DFT results

Task: estimate the r2SCAN+rVV10 result for C14H14BrNO3 (space group P-1).
Answer: calculated least direct gap 2.76 eV

Q: What does hybrid DFT (HSE06) give for C6H8O4Zn (space group P2/c)?
A: The calculated least direct gap is 6.96 eV and the calculated band gap with spin-orbit coupling is 6.87 eV.

Task: estimate the hybrid DFT (HSE06) result for Sr6Cu3P5 (space group P42mc).
Answer: calculated least direct gap 1.85 eV and calculated band gap with spin-orbit coupling 1.78 eV

Q: What does hybrid DFT (HSE06) give for Cs2Mo3O9(SeO3) (space group P63)?
A: The calculated least direct gap is 3.80 eV and the calculated band gap with spin-orbit coupling is 3.75 eV.

Task: estimate the hybrid DFT (HSE06) result for Cs2SbH (space group Pnma).
Answer: calculated least direct gap 1.83 eV, calculated band gap with spin-orbit coupling 1.69 eV and calculated least direct gap with spin-orbit coupling 1.77 eV

Q: What does hybrid DFT (HSE06) give for Cs2Cr(NO3)5 (space group P3221)?
A: The calculated least direct gap is 4.78 eV.

Q: What does hybrid DFT (HSE06) give for Tl2ZnMnF6 (space group Fm-3m)?
A: The calculated least direct gap is 4.41 eV and the calculated band gap with spin-orbit coupling is 4.14 eV.

Q: What does r2SCAN+rVV10 give for C12H13ClN2O4 (space group P21)?
A: The calculated least direct gap is 3.23 eV.